DFT results

crystal	symmetry	case	functional	lattice constant a [Å]	c [Å]	volumetric mass density [g/cc]	mean nearest-neighbour (NN) spacing [Å]	minimum distance from O to its nearest neighbors [Å]	maximum first-shell O–neighbour separation r_max [Å]
K5AgO2Se	P4/mmm	+1% uniaxial strain along [001]	HSE	5.263	9.361	2.654	2.537	2.017	2.017